GGA-PBEsol predicts that the Ta6InSb (111) surface in Pm-3 has a vacuum work function of 4.10 eV. Boltzmann equation in PET-MAD, on a structure that the potential relaxed and DFT didn't predicts that Ru2GeSi in P21 (temperature: 300) has a wave-like tunneling fraction of κL at 300 K from the Boltzmann transport equation with a machine learning potential of 2.00 %, a fraction of the scattering of heat-carrying phonons arising from four-phonon (4ph) processes at 300 K in a Boltzmann transport calculation with a machine learning interatomic potential (MLIP) of 6.8 %, a MFP below which phonons contribute 50% of κ_lat at 300 K (ML potential, BTE) of 35.9 nm, a κph(300 K) along a from Boltzmann transport with a machine-learned force field of 6.75 W/(m K), a bb component of the lattice thermal conductivity tensor at 300 K (BTE with MLIP force constants) of 7.10 W/(m K) and a MLIP-based BTE lattice thermal conductivity along c at 300 K of 6.85 W/(m K). r2SCAN+rVV10 gives InSbO4 in Cmmm a bulk modulus of 192 GPa. phonons at Γ and the response to a field (r2SCAN) gives SrZn2As2 in P-3m1 (temperature: 600, bands: hse06, carriers: electrons, doping: 19) an ε_static as supplied to AMSET of 18.2 and an effective polar phonon frequency in energy units of 27 meV. r²SCAN gives the TiNbRu2 (150) surface in Cmmm a vacuum work function of 3.83 eV. GGA-PBEsol gives LiSc3O3N in Pm-3m a shear modulus μ of 138 GPa and an elastic modulus of 334 GPa. G0W0 with the Bethe-Salpeter equation (from r2SCAN) predicts that TeSeO4 in Ima2 has a G0W0-BSE energy of the first direct exciton of 4.47 eV and a calculated electron–hole binding energy counted in the optical gap E_opt of 0.62 eV. r2SCAN+U predicts that AlIr2V3O12 in Imm2 has a magnetic moment per atom of 0.00 μB per atom. Boltzmann equation in r2SCAN gives Ni5Al6O14 in P2/m (temperature: 300) (remark: without scattering by spins) an isotropic average of the lattice thermal conductivity at 300 K at the r2SCAN level of 16.9 W/(m K). strained cells' stresses (r2SCAN+rVV10) gives PbS5 in P21/m (temperature: 300, bands: hse06, carriers: holes, doping: 19) a longitudinal elastic constant supplied to AMSET of 33 GPa. Meep, on r2SCAN+rVV10 with the gap of HSE06 gives LiSnB6 in Cmce an efficiency η of a metalens zone (λ = 633 nm) of 80 %. GGA-PBEsol gives antiperovskite Sc3InB in Pm-3m a density of 4.34 g/cm^3, a formation energy ΔEcp relative to the most competing phases of 112 meV atom⁻¹ and a total density of states (TDOS) at EF of 1.01 per eV per atom.